Computed values

Crystal; Space group; Case; Functional; Remark; Result
titanium niobium nitride TiNb₇N₈; Pmm2, No. 25; -; PBEsol; -; DOS within ~0.4 eV of EF 0.274 states/eV per atom
ordered AlS₀.₅Se₀.₅; -; 2D slab; PBEsol; -; ionization potential (IP) 6.06 eV
ordered W₀.₅Mo₀.₅C; P-6m2, No. 187; (11-20) slab, 5.8 Å thin film; PBEsol; -; surface energy 3.96 J/m^2
O1-CoO2; P-3m1; sheet, 3 layers; PBE+D3(BJ); -; net magnetization 0.32 μB/atom
MoSeTe; P3m1; sheet, 2 layers; PBE+D3(BJ); -; cleavage energy 0.62 J/m^2
Te₇Se₅; P1, No. 1; -; r²SCAN+D3(BJ)-ATM; doubtful: it relaxed to a cell whose proportions differ from the given one's by over 8%; electron effective mass m* 0.15 m0
HfSn2Se6; C2/m; sheet, 1 layer; HSE06@PBE; -; ionization potential (IP) 6.30 eV
ordered W₀.₇₅Mo₀.₂₅STe; Pm, No. 6; Br dopant on a S site (site 2 of 4), 1 out of 8; r2SCAN; -; DOS within ~0.4 eV of EF 0.263 states/eV per atom